Calculated properties

| formula | system | functional | remark | result |
|---|---|---|---|---|
| aqueous cleavage of the Si-O bond of SiH(OH)2-OSiH3 (a cluster model of hydrogen silsesquioxane) by acid hydrolysis with H3O⁺ | associative pathway, 3 additional explicit waters, etchant concentration 1 mol/L | PBE0-D3(BJ)/SMD//B3LYP-D4 | this method missed its lab check; probably too high, as the hydronium must stay beside the bond | ΔGRC relative to isolated reactants (T = 25 °C) 27.8 kJ mol⁻¹; first transition-state free energy with respect to infinitely separated reactants (silicon–oxygen bond formation and hydrogen transfer, 25 °C) 84.1 kJ mol⁻¹; Gibbs energy of the addition intermediate at 25 °C measured from the isolated reactants 80.7 kJ mol⁻¹; Gibbs free energy of TS2 (Si–O bond cleavage with H transfer) relative to the separated reactants at 25 °C 80.5 kJ mol⁻¹; relative Gibbs energy of the post-reaction complex (25 °C, separated reactants as zero) 41.0 kJ mol⁻¹ |
| aqueous-phase Si–F bond scission in Si(OH)F2-F by water (aided by HF) | associative pathway, 3 additional explicit waters, etchant concentration 1 mol/L | ωB97M-V/SMD//B3LYP-D4 | this method missed its lab check | ΔGRC relative to isolated reactants (T = 25 °C) 31.3 kJ mol⁻¹; ΔG for forming the first intermediate, an adduct, from the separate reactants at 25 °C 13.0 kJ mol⁻¹; Gibbs free energy of the second intermediate (adduct) relative to the separated reactants at 25 °C 14.2 kJ mol⁻¹; Gibbs free energy of the third transition state (Si–F cleavage with 3 H transfers) relative to the separated reactants at 25 °C 42.4 kJ mol⁻¹; relative Gibbs energy of the post-reaction complex (25 °C, separated reactants as zero) 23.8 kJ mol⁻¹ |